{"compound": "AlV3O9", "space_group": "C2/c", "system": "V on Al's site", "method": "r2SCAN with HSE06 band edges", "remark": "further charges may be stable", "N_unpaired (q = +2)": 0.00, "N_unpaired (q = +1)": 1, "N_unpaired (q = 0)": 2}
{"compound": "(11-21) ScFeGe surface", "space_group": "P-62m", "system": "top layer Fe, then Ge", "method": "r2SCAN", "electron work function [eV]": 4.2}